Simulation summary

the F-43m phase of ZnTe with Cl-for-Te substitution at 6.25% of the Te positions (doping level 1.1×10²¹ cm⁻³) (without spin-orbit coupling, r2SCAN+rVV10 cell size and shape kept as before doping, periodically spaced neutral dopants) was studied in LAK on r2SCAN geometries (remark: not checked against measurements; the sampled k-points may miss some valleys), where its E_F − E_C (undoped host with the same number of electrons in jellium) equals 0.570 eV.
Within LAK on r2SCAN geometries, Sb-substituted anatase TiO2 (I41/amd) ([Sb] = 1.8×10²¹ cm⁻³, 6.25% of Ti sites) (neutral dopants arranged periodically, fixed undoped r2SCAN cell, without spin-orbit interaction) (remark: not checked against measurements) is found to have an E_F − E_C (undoped host with the same number of electrons in jellium) of 0.438 eV.
cubic BN (F-43m) doped with Si on 1.56% of the B sites (1.3×10²¹ cm⁻³) (neutral dopants arranged periodically, fixed undoped r2SCAN cell, without spin-orbit interaction) was studied in TASK on r2SCAN geometries (remark: not checked against measurements), where its Fermi level position above the CBM equals 0.501 eV.
Within HSE06 on r2SCAN geometries, I-substituted In2O3 (Ia-3, 2.08% of O atoms replaced, dopant density 9.5×10²⁰ cm⁻³) (neutral dopants arranged periodically, fixed undoped r2SCAN cell, without spin-orbit interaction) (remark: not checked against measurements) is found to have an E_F − E_C (undoped host with the same number of electrons in jellium) of 1.230 eV.
Ta-substituted anatase TiO2 (I41/amd) ([Ta] = 1.8×10²¹ cm⁻³, 6.25% of Ti sites) (neutral dopants arranged periodically, fixed undoped r2SCAN cell, without spin-orbit interaction) was studied in LAK on r2SCAN geometries (remark: not checked against measurements), where its E_F − E_C (undoped host with the same number of electrons in jellium) equals 0.438 eV.
the F-43m phase of ZnSe with Cl-for-Se substitution at 6.25% of the Se positions (doping level 1.4×10²¹ cm⁻³) (neutral dopants arranged periodically, fixed undoped r2SCAN cell, without spin-orbit interaction) was studied in r2SCAN meta-GGA (remark: not checked against measurements), where its rigid-band Fermi level above the CBM of the pristine host at the same electron density equals 1.350 eV and its DOS at the Fermi level in the rigid-band approximation (undoped host, same electron density) equals 6e+21 per eV per cm³.
BP (F-43m) with Si on 6.25% of the B sites (2.7×10²¹ cm⁻³) (periodic array of neutral dopants, at the undoped r2SCAN lattice, no spin-orbit coupling) was studied in TASK on r2SCAN geometries (remark: not checked against measurements; the Fermi level is uncertain), where its Fermi level position above the CBM equals 0.500 eV.
Te-doped AlP (F-43m, 3.8×10²⁰ cm⁻³, 1.56% of P sites substituted) (neutral dopants arranged periodically, fixed undoped r2SCAN cell, without spin-orbit interaction) was studied in HSE06 on r2SCAN geometries (remark: not checked against measurements), where its rigid-band Fermi level above the CBM of the pristine host at the same electron density equals 0.241 eV and its DOS at the Fermi level in the rigid-band approximation (undoped host, same electron density) equals 2.6e+21 per eV per cm³.
Within LAK on r2SCAN geometries, the P6₃mc phase of InN with 2.78% of its nitrogen atoms replaced by selenium (8.9×10²⁰ cm⁻³) (neutral dopants arranged periodically, fixed undoped r2SCAN cell, without spin-orbit interaction) (remark: not checked against measurements) is found to have an E_F − E_C (undoped host with the same number of electrons in jellium) of 1.523 eV.
Within LAK on r2SCAN geometries, Te-doped AlP (F-43m, 7.6×10²⁰ cm⁻³, 3.12% of P sites substituted) (neutral dopants arranged periodically, fixed undoped r2SCAN cell, without spin-orbit interaction) (remark: not checked against measurements; the Fermi level is uncertain) is found to have a Fermi level position above the CBM of 0.295 eV.
Sb_Ti-doped cubic SrTiO3 (Pm-3m) at 3.7% Ti-site occupancy (6.2×10^20 cm^-3) (neutral dopants arranged periodically, fixed undoped r2SCAN cell, without spin-orbit interaction) was studied in LAK on r2SCAN geometries (remark: not checked against measurements; forms that distort the whole host were lower), where its rigid-band Fermi level above the CBM of the pristine host at the same electron density equals 0.108 eV and its DOS at the Fermi level in the rigid-band approximation (undoped host, same electron density) equals 9.5e+21 per eV per cm³.
MgZnO2(Pmc21):Al_Zn 6.25%, 1.3×10²¹ cm⁻³ (ordered alloy, neutral dopants in a periodic supercell, undoped r2SCAN lattice parameters, without SOC) was studied in LAK on r2SCAN geometries (remark: not checked against measurements), where its Fermi level position above the CBM equals 1.077 eV.